Computed values

Task: estimate the DD-r2SCAN result for a nearest-neighbor P(C)–H(i) pair in 4H-SiC (space group P63mc, #186) (at the h site of C, total magnetic moment 0 μ_B for q = +2 and 1 μ_B for q = +1, metastable configuration for q = +2) (remark: one charge is never the lowest (negative U); the pair isn't bound at some charges; one vibration describes it poorly; from an extrapolated curve; such barriers missed their lab check, and real ones can be far lower).
Answer: classical barrier for electron capture at charge state +2 (configuration-coordinate diagram) 0.00 eV, activation barrier for capture of an electron at charge +2, Marcus model 0.00 eV and hole capture barrier from Marcus theory (initial charge state +1) 0.00 eV

Task: estimate the r²SCAN result for B on Si's site next to N on Si's site in diamond cubic Si (space group Fd-3m) (net spin 0 μB at charge 0 and 1 μB at charge -1) (remark: such barriers missed their lab check, and real ones can be far lower).
Answer: classical barrier for electron capture at charge state 0 (configuration-coordinate diagram) 0.03 eV, activation barrier for capture of an electron at charge 0, Marcus model 0.01 eV and hole capture barrier from Marcus theory (initial charge state -1) 1.57 eV

Task: estimate the HSE06 result for Ca on Ga's site next to a vacancy of O in beta-Ga2O3 (space group C2/m) (on the O site with 3 Ga neighbours at a mean 1.91 Å and the Ga site with 6 O neighbours at a mean 2.00 Å, net spin 0 μB at charge +1 and 1 μB at charge 0) (remark: one charge is never the lowest (negative U); one vibration describes it poorly; the host also self-traps holes; such barriers missed their lab check, and real ones can be far lower).
Answer: ΔEb for hole capture, q = 0 (classical, from potential energy curves along the configuration coordinate) 0.62 eV

Q: What does HISS give for the point defect O(i) in orthorhombic HfO2 (space group Pca21, #29) (net spin moment: 1 μB for charge -1, 0 μB for charge -2) (remark: one charge is never the lowest (negative U); from an extrapolated curve; such barriers missed their lab check, and real ones can be far lower)?
A: The ΔEb for hole capture, q = -2 (classical, from potential energy curves along the configuration coordinate) is 0.10 eV.

Q: What does r²SCAN give for C on O's site in hexagonal La2O3 (space group P-3m1) (net spin 1 μB at charge -1 and 0 μB at charge -2) (remark: the host also self-traps holes; such barriers missed their lab check, and real ones can be far lower)?
A: The ΔEb for hole capture, q = -2 (classical, from potential energy curves along the configuration coordinate) is 2.01 eV and the hole capture barrier from Marcus theory (initial charge state -2) is 1.91 eV.